## BaPt3Ge2 [C2/m]
DFT-r2SCAN results
ω$_p$: 3.39 eV
root-mean-square Fermi velocity: 4.50 ×10⁵ m/s
product of electrical resistivity ρ and carrier mean free path λ: 21.6 ×10⁻¹⁶ Ω m²
minimum plasma frequency: 1.93 eV
maximum plasma energy ħω_p: 4.22 eV
ρλ along the most favorable axis: 14.7 ×10⁻¹⁶ Ω m²

## Au$_2$HgSe$_2$ [#12]
r²SCAN+rVV10 results
hole effective mass at 5° from the a axis: 0.17 m0
hole eff. mass (5° from ab-plane normal): 1.3 m0
hole effective mass along the b axis: 2.4 m0

## PbCdC$_2$O$_6$ [#148]
DFT-r2SCAN results
calculated minimum direct band gap with spin-orbit coupling: 4.06 eV

## Hf$_2$Mg [#139]
DFT-r2SCAN results
D(E$_F$) with spin-orbit interaction: 0.42 per eV per atom
cohesive energy E$_c$ including the spin-orbit interaction: 4.57 eV/atom